## LaLi3As2(0001) surface in P-3m1, no. 164
DFT-r2SCAN results
remark: may be polar
E_surf: 0.84 J/m^2

## SnCs2GeBr6(11-23) surface in R3, no. 146
r²SCAN+rVV10 results
E_surf: 0.21 J/m^2

## RbScC2O6(0001) surface in R-3, no. 148
DFT-r2SCAN results
E_surf: 0.33 J/m^2

## Zn2SbN3(100) surface in Imm2, no. 44
r²SCAN+rVV10 results
E_surf: 1.52 J/m^2

## Ga2ZrSn4O13 in P2/m, (100) surface
DFT-r2SCAN results
E_surf: 1.22 J/m^2

## Ca3BaLi6P2N8(102) surface in P2_1/c, no. 14
DFT-r2SCAN results
remark: may be polar
E_surf: 0.98 J/m^2

## TiSi2O6(110) surface in C2/c, no. 15
DFT-r2SCAN results
E_surf: 0.74 J/m^2

## AlNdSrGeO6(103) surface in P4_2/m, no. 84
DFT-r2SCAN results
E_surf: 1.45 J/m^2

## AlOF(210) surface in Pnma, no. 62
DFT-r2SCAN results
E_surf: 1.19 J/m^2

## W7Ti(100) surface in P4/mmm, no. 123
DFT-r2SCAN results
E_surf: 3.38 J/m^2

## NaLa3Ga4 in Pmmn, (001) surface, another cut
r²SCAN+rVV10 results
E_surf: 0.38 J/m^2

## Ga7Ag6O14(11-20) surface in R-3, no. 148
DFT-r2SCAN results
E_surf: 1.07 J/m^2

## SnPdIrHf2As(02-21) surface in R3m, no. 160
DFT-r2SCAN results
remark: may be polar
E_surf: 1.91 J/m^2

## Ni2K2Si2O7(10-10) surface in P6_3/mcm, no. 193
r²SCAN+U results
E_surf: 0.64 J/m^2

## Bi3Sr7KTe3(02-21) surface in R3, no. 146
r²SCAN+rVV10 results
E_surf: 0.66 J/m^2

## Li8Th3ZrTe12 in C2, (001) surface
DFT-r2SCAN results
E_surf: 0.34 J/m^2

## GdCuHg10Se4S8 in P1, (1-10) surface
r²SCAN+rVV10 results
E_surf: 0.43 J/m^2

## Al3In12GdF24(112) surface in Fmmm, no. 69
DFT-r2SCAN results
remark: perhaps lowered by a distortion
E_surf: 0.03 J/m^2

## Sn3Zn2CdN6(118) surface in I-42d, no. 122
r²SCAN+rVV10 results
remark: may be polar
E_surf: 2.05 J/m^2

## MoPbBa2O6(110) surface in Cmc2_1, no. 36
DFT-r2SCAN results
E_surf: 0.32 J/m^2

## YCl2(0001) surface in P6_3/mmc, no. 194
r²SCAN+D4 results
E_surf: 0.08 J/m^2

## pyrochlore In2Pt2O7(331) surface
DFT-r2SCAN results
remark: may be polar
E_surf: 1.98 J/m^2

## Cu2SiTe3(100) surface in Cc, no. 9
r²SCAN+rVV10 results
remark: may be polar
E_surf: 0.52 J/m^2

## GdHS(10-11) surface in P-6m2, no. 187
DFT-r2SCAN results
E_surf: 1.08 J/m^2